DFT results

Compound	Symmetry	Theory	Remark	ΔE_f [eV per atom]
K2NaTiOF5	I4mm	DFT-r2SCAN	-	-3.3
Zr₄FeCu₃ intermetallic	Pmmm, No. 47	DFT-PBEsol	-	-0.1
ordered Cd₂SnSe₀.₅Te₂.₅	P3m1, No. 156	DFT (LDA)	-	-0.3
zirconium platinum sulfide (ZrPtS₄)	P-1, No. 2	DFT (LDA)	doubtful: it includes the strain energy of another functional's geometry	-1.0
HfTi5Ga2O2	Amm2	vdW-DF-cx	doubtful: it includes the strain energy of another functional's geometry	-1.4
Hf₃VS₂Se₆	P3m1, No. 156	r2SCAN+D3(BJ)	-	-1.4
gold cobalt iridium telluride (Au₄Co₃IrTe₈)	R-3m, No. 166	SevenNet-l3i5 (machine-learned potential)	-	-0.1
K2TeI6	R-3	r2SCAN+D3(BJ)	-	-1.1